Computed values

Formula; Symmetry; System; Method; Result
Ta₅N₆; P6₃/mcm, No. 193; Scᵢ diffusion; r2SCAN meta-GGA; "q_Bader(Sc) at the transition state 1.80 e; transition-state scandium magnetic moment 0 μ_B; transition-state relaxation volume 14.9 Å3; shortest Sc–N separation in the transition-state geometry 1.94 Å"
MoN; Pnma; Sc on Mo's site; r2SCAN meta-GGA; "Bader charge on Sc 1.74 e; local magnetic moment on Sc 0 μ_B; Ω_rel 1.5 Å3; closest Sc-N contact 2.17 Å; closest Sc-Mo contact 2.79 Å"
m-HfO₂; -; (Sc_Hf–Si_Hf) defect complex, charge -1, atom: Sc with 7 O at 2.03 to 2.28 Å, part of the defect; r2SCAN meta-GGA; ground-state Bader charge of Sc 2.11 e
Mo2C; Pbcn; Sc migration by the vacancy mechanism, on Mo's site, paired with a vacancy of Mo, axes a < c < b; r2SCAN meta-GGA; "q_Bader(Sc) at the transition state 1.55 e; transition-state scandium magnetic moment 0 μ_B; transition-state relaxation volume 1.1 Å3; shortest Sc–C separation in the transition-state geometry 2.18 Å"